Within DFT (r2SCAN), orthorhombic Au6LaY5 in #65 is found to have an interband ε2 (3 eV) of 5.5 and an interband ε2 (5 eV) of 7.1.

tetragonal Co5YZr4 in #123 was studied in DFT (r2SCAN), where its interband ε2 (0.5 eV) equals 39, its interband ε2 (0.75 eV) equals 21, its interband ε2 (1 eV) equals 15, its interband ε2 (1.25 eV) equals 13, its interband ε2 (1.5 eV) equals 13 and its interband ε2 (2 eV) equals 17.

hexagonal CNb in #194 was studied in DFT (r2SCAN), where its interband ε2 (0.5 eV) equals 53, its interband ε2 (0.75 eV) equals 43, its interband ε2 (1 eV) equals 48, its interband ε2 (1.25 eV) equals 49, its interband ε2 (1.5 eV) equals 33 and its interband ε2 (2 eV) equals 15.

Within DFT (r2SCAN), orthorhombic N4NbY3 in #65 is found to have an interband ε2 (0.5 eV) of 23, an interband ε2 (0.75 eV) of 4.3, an interband ε2 (1 eV) of 2.3, an interband ε2 (1.25 eV) of 4.3, an interband ε2 (1.5 eV) of 9.0 and an interband ε2 (2 eV) of 3.1.